Task: estimate the rev-vdW-DF2 result for CF₂O(ads) → CFO(ads) + F(ads) on the Ir(111) surface.
Answer: C-F bond length in the transition state (breaking bond) 1.47 Å, magnitude of the TS imaginary frequency with the slab atoms held fixed 51 1/cm, Bader charge on the adsorbate in the transition state (net) -0.67 e and zero-point vibrational energy correction to the forward reaction barrier -0.02 eV